Calculated properties

Q: What does r2SCAN+rVV10 give for an orthorhombic (Pca2_1) ZrO2(001) ferroelectric capacitor with Ti-terminated TiN(111) electrodes at zero bias (8 cation planes thick, rock-salt TiN strained to fit the film, abrupt single-domain model, polarization counted from cubic fluorite, with 1/2 O added and 1/2 H added for each outermost cation at its top interface, at the top electrode) (remark: this method missed its lab check; a band edge is near the Fermi level in r2SCAN+rVV10, so carriers may spill into the film; includes any change in the interface's bonding)?
A: The effective screening length of the metal–ferroelectric interface is 0.012 Å.